ordered ZnSe0.4Te0.6 [C2/m, no. 12] by DFT-PBEsol => density of states within about 0.2 eV of the Fermi level 0.390 states/eV per atom
NiCu [C2/m, no. 12] by DFT (LDA) (remark: doubtful) => density of states within about 0.2 eV of the Fermi level 1.030 states/eV per atom